{"compound": "amorphous In-Ga-O with In:Ga = 1:2", "system": "In atom (with a share of the trapped electrons; neighbours O at 2.20, 2.26, 2.35, 2.48 and 2.64 Å; nearest metal In at 3.08 Å; 2.53 Å from the defect) at interstitial H (charge -1; as a hydroxyl; nearest metals Ga at 2.3 Å, Ga at 2.5 Å, In at 2.5 Å, Ga at 2.9 Å and In at 3.0 Å)", "method": "r²SCAN", "remark": "not checked against measurements; a learned potential made the glass; metals trap two of the electrons, and in HSE06 such forms are almost never as stable as charge +1; includes a lasting rearrangement of the glass; without the cell's charged background, about 0.2 eV higher per unit of positive charge; with the core hole its sign may differ", "initial-state In 1s binding-energy shift (relative to its element's mean in the defect-free film) [eV]": 0.34, "initial-state In 1s binding-energy shift (relative to the same atom without the defect) [eV]": 0.33}
{"compound": "bare C54-TiSi2(001)", "system": "C atom (bonded to N and 3 C; C-N 1.44 Å, C-C 1.54 Å) of intact adsorbed W(NtBu)2(NMe2)2, coverage 0.64 per nm²", "method": "r2SCAN+rVV10", "remark": "the thin slab distorts; the surface is metastable, as it has a lower form; partly dissociated, with a bond stretched by over 18%; a bond of the surface opens", "height above the adsorbate-free surface's top heavy atom [Å]": 3.7}
{"compound": "CoSi2(111) (bare, Si-Co-Si termination)", "system": "N atom (in C8H24N4Ta; bonded to 2 C and Ta, and to Si of the surface) of reacted Ta(NMe2)5 (split into C8H24N4Ta (on Co and Si) and C2H6N (on Si)), coverage 0.91 per nm²", "method": "PBEsol ΔSCF on r2SCAN+rVV10 geometries", "remark": "not checked against measurements; other products may be lower", "core-level N 1s binding-energy shift (relative to N bonded to 2 C and Ta in gaseous Ta(NMe2)5, a mean over 5 such atoms, after adding the adsorbate-free surface's work function) [eV]": 1.08}
{"compound": "GaAs", "space_group": "F-43m", "system": "Ga-site Mn at the Ga-core Frank partial dislocation of vacancy character, Burgers vector 1/3⟨111⟩, line along ⟨110⟩, fault plane (111), lowest core structure found, one defect per 16.0 Å of line", "method": "HSE06 on r2SCAN geometries", "remark": "the same calculation in r2SCAN missed its lab check in Si; includes the potential of a charged line, which depends on the cell", "binding energy to the dislocation (positive if they attract, Fermi level 0.1 eV above the valence band) [eV]": 0.99, "binding energy to the dislocation (positive if they attract, Fermi level 1.22 eV above the valence band) [eV]": 0.61}
{"compound": "Ag at the Σ13 (31-40)[0001] symmetric tilt grain boundary in hcp Ru", "system": "one solute atom per 0.83 nm²", "method": "PBEsol", "remark": "only its sign in r2SCAN was checked against measurements", "Rice-Wang change in the work of separation per solute atom (negative if embrittling) (solute at its most stable site on either fracture surface) [eV]": -1.34}
{"compound": "bare Ta(110)", "system": "ordered monolayer of the carboxylic acid C13H26O2 (R-COOH → RCOO* + ½ H2, R = dodecyl), 5.21 molecules per nm², 2 per cell", "method": "BEEF-vdW on rev-vdW-DF2 geometries", "remark": "this kind of calculation missed its lab check; such changes were mostly too negative; a carboxylate has bent over, and binds through its carbon too", "change in work function on coating [eV]": -1.19}
{"compound": "C", "space_group": "Fd-3m", "system": "Li at a substitutional site, charge -2, spin 1/2, about C3v symmetry, nucleus: C with 4 C at 1.53 to 1.55 Å, 2.4 Å from the atom with the most spin, mean of 3 alike", "method": "r2SCAN on HSE06 geometries", "remark": "in a test radical the isotropic part was over 25% off the all-electron value", "isotropic ¹³C hyperfine coupling a [MHz]": 29.0, "axial ¹³C hyperfine coupling b (A∥ = a + 2b) [MHz]": 4.21}
{"compound": "HfO2", "space_group": "Pca21", "system": "Mg atom occupying a Hf lattice site adjacent to a Ta atom occupying a Hf lattice site, charge 0, spin 1/2, about C1 symmetry", "method": "DD-PBE0 on HSE06 geometries", "remark": "this charge is never the stable one; the electron may be partly the host's own", "net spin on all the Hf atoms [electrons]": -0.03, "net spin on all the Mg atoms [electrons]": 0.00, "net spin on all the O atoms [electrons]": 1.03, "net spin on all the Ta atoms [electrons]": 0.00}
{"compound": "gaseous Fe(C11H16N)2", "system": "from the crystal with space group P21212, 2 formula units per primitive cell", "method": "rev-vdW-DF2", "dipole moment [D]": 2.71, "lowest harmonic wavenumber [cm-1]": 21, "mean Fe-C bond length [Å]": 2.051}
{"compound": "α-cristobalite SiO2(101) with 4.9 F per nm²", "system": "Hf atom (bonded to 4 N, and to F of the surface) of intact adsorbed Hf(NEtMe)4, coverage 0.61 per nm²", "method": "PBEsol ΔSCF on r2SCAN+rVV10 geometries", "remark": "not checked against measurements; less sure for a transition metal in a compound", "core-level Hf 4f7/2 binding-energy shift (relative to Hf bonded to 4 N in gaseous Hf(NEtMe)4) [eV]": 1.12}
{"compound": "monoclinic ZrO2", "space_group": "P21/c", "system": "C atom occupying an O lattice site adjacent to a Ga atom occupying a Zr lattice site, charge 0, spin 1/2, on the O site with 3 Zr at a mean 2.09 Å, about C1 symmetry, nucleus: O with 3 Zr at 2.10 to 2.19 Å, 2.77 Å from the atom with the most spin", "method": "r2SCAN on HSE06 geometries", "remark": "this charge is never the stable one; in a test radical the isotropic part was over 25% off the all-electron value", "isotropic ¹⁷O hyperfine coupling a [MHz]": -14.7, "axial ¹⁷O hyperfine coupling b (A∥ = a + 2b) [MHz]": -5.97}
{"compound": "wurtzite ZnO", "space_group": "P63mc", "system": "interstitial Ni, charge +2, 2 unpaired electrons", "method": "r2SCAN + T-matrix", "remark": "not checked against measurements; the defect's scattering is probably a little low; a charged defect's resonance can depend on the cell's size; leaves out scattering by the defect's spin or reorientation", "lowest resonant phonon-scattering frequency (sharp or broad, from the scattering phase shifts) [THz]": 2.2}
{"compound": "first TS in the Ge-O bond-breaking reaction of HF2⁻(aq) with the GeO2 model cluster Ge(OH)3-OGe(OH)3", "system": "no further explicit waters, etchant at 1 mol/L, associative path; at this point: Ge-F forms", "method": "B3LYP-D4/C-PCM", "Ge-O distance (bond to the leaving group) [Å]": 1.787, "magnitude of the imaginary frequency [cm-1]": 67, "Ge-F distance (forming bond) [Å]": 2.277, "angle between the forming bond and the bond to the leaving group [degrees]": 84}
{"compound": "reaction Mo(N(CH3)2)2N* → Mo(N(CH3)2)2* + N* on Mo/N-terminated β-Mo2N(001)", "method": "harmonic transition-state theory on r2SCAN+rVV10//rev-vdW-DF2", "remark": "the same calculation in rev-vdW-DF2 missed its lab check on barriers", "log10 of the forward rate constant in s⁻¹ (200 °C)": -2.6, "log10 of the forward rate constant in s⁻¹ (300 °C)": 0.2, "log10 of the forward rate constant in s⁻¹ (400 °C)": 2.2, "log10 of the backward rate constant in s⁻¹ (300 °C, per site at unit coverages)": 2.2}
{"compound": "aqueous Si-N scission with F⁻ as the etching species (SiF3-NHSi(CH3)3 cluster for SiCN)", "system": "3 further explicit waters, etchant at 1 mol/L, associative path", "method": "r2SCAN-D4/SMD//B3LYP-D4", "remark": "this method missed its lab check; ωB97M-V's Si-N barriers are far below those from measured etch rates", "Gibbs energy barrier at 25 °C (largest rise from the reactants or any minimum reached first) [kJ/mol]": 37.4, "log10 of the Eyring rate per bond in s⁻¹ (25 °C, 1 mol/L of etchant)": 6.2}
{"compound": "bare MgO(100)", "system": "F atom (bonded to C, and to Mg of the surface) of intact adsorbed hexafluoroacetylacetone (enol), coverage 0.71 per nm²", "method": "r2SCAN on r2SCAN+rVV10 geometries", "remark": "at best metastable, as a reacted form is lower; a bond of the surface opens", "Bader charge of F (ground state) [e]": -0.69, "Bader charge of F (with the core hole, counting its charge) [e]": 0.03, "adsorbate's gain of Bader electrons with the core hole (which overstates the charge transfer)": 0.11}
{"compound": "tetragonal (P42/nmc) Hf0.5Zr0.5O2 with Ba on 6.25% of the cation sites and Nb on 12.5% of the cation sites", "system": "stress-free, one quasi-random Hf13Zr13Nb4Ba2O64 cell", "method": "HSE06 on r2SCAN+rVV10 geometries", "remark": "not checked against measurements; the tetragonal cell is distorted, and is tetragonal only on average", "computed band gap (counting any defect levels) [eV]": 4.40}
{"compound": "adsorbed cyclo[CH(Si)CHCHCHCH] on the Si-terminated Mo5Si3(110) surface", "method": "rev-vdW-DF2", "remark": "some starts fell apart, so it may be short-lived", "shortest bond from adsorbate Si to surface Mo [Å]": 2.43, "shortest bond from adsorbate Si to surface Si [Å]": 2.59, "shortest bond from adsorbate C to surface Si [Å]": 1.94, "Si-C bond length within the adsorbate [Å]": 1.95, "longest C-C bond length within the adsorbate [Å]": 1.56}
{"compound": "TiRu", "space_group": "Pm-3m", "system": "silver impurity atoms dissolved, rich limits set by the pure elements or spontaneous vacancies, ignoring other compounds", "method": "PBEsol on r2SCAN geometries", "remark": "the same calculation in r2SCAN missed its lab check; this route is in doubt", "equilibrium activation energy of diffusion by Ru vacancies, from its most stable site (Ru-rich) [eV]": 7.86, "equilibrium activation energy of diffusion by Ru vacancies, from its most stable site (Ti-rich) [eV]": 5.02}
{"compound": "initially clean Ag(111) after adsorption of 13.9 F atoms per nm²", "system": "reaction F(g) → F(surface), 0.86 nm² cell", "method": "rev-vdW-DF2//r2SCAN+rVV10", "remark": "r2SCAN+rVV10 missed its lab check; a rebuilt layer, which a real surface needn't reach", "mean reaction energy (from zero up to this coverage) [eV]": -3.39}
{"compound": "adsorbate-free β-Si3N4(10-10)", "system": "Cl atom (in ClH2Si; bonded to Si) of reacted SiH2Cl2 (split into ClH2Si (on N) and Cl (on Si)), coverage 0.76 per nm²", "method": "r2SCAN ΔSCF on r2SCAN+rVV10 geometries", "remark": "not checked against measurements; other products may be lower", "core-level Cl 2p3/2 binding-energy shift (relative to Cl bonded to Si in gaseous SiH2Cl2) [eV]": -1.02, "initial-state part of the Cl 2p3/2 shift (relative to Cl bonded to Si in gaseous SiH2Cl2) [eV]": 0.20, "final-state (screening) part of the Cl 2p3/2 shift (relative to Cl bonded to Si in gaseous SiH2Cl2) [eV]": -1.22}
{"compound": "amorphous Ga-Zn-O with Ga:Zn = 2:1", "system": "O atom (bonded to 1 Ga and 3 Zn; 3.40 Å from the defect) at interstitial H (charge -1; as H on metal; nearest metals Zn at 1.7 Å, Ga at 1.7 Å, Ga at 2.8 Å, Ga at 3.0 Å and Ga at 3.4 Å)", "method": "r²SCAN", "remark": "not checked against measurements; a learned potential made the glass; usually not the lowest form at this charge; without the cell's charged background, about 0.2 eV higher per unit of positive charge; with the core hole its sign may differ", "initial-state O 1s binding-energy shift (relative to its element's mean in the defect-free film) [eV]": 0.49, "initial-state O 1s binding-energy shift (relative to the same atom without the defect) [eV]": -0.24}
{"compound": "SiH2Cl2* dissociating to SiH2Cl* + Cl* on Co/Si-terminated CoSi(100) at 1.3 iPr-amd/nm²", "system": "1.56 nm² cell, iPr-amd: N,N'-diisopropylacetamidinate", "method": "rev-vdW-DF2", "remark": "this method missed its lab check on clean surfaces' barriers; the barrier may be too high, as the path starts above the reactants' lowest state", "reverse activation barrier from the separately adsorbed products [eV]": 0.97, "energy of the transition state relative to the gas-phase reactant [eV]": -1.19}
{"compound": "amorphous In-Ga-O with In:Ga = 1:5", "system": "Ga atom (bonded to 4 O; 2.72 Å from the defect) at interstitial H (charge -1; as H on metal; nearest metals Ga at 1.5 Å, Ga at 2.7 Å, Ga at 2.8 Å, Ga at 2.9 Å and Ga at 3.1 Å)", "method": "LAK on r2SCAN geometries", "remark": "such values missed their lab check; a learned potential made the glass; usually not the lowest form at this charge; the sign means little, as η is near 1", "quadrupole coupling C_Q of ⁷¹Ga [MHz]": -17.1}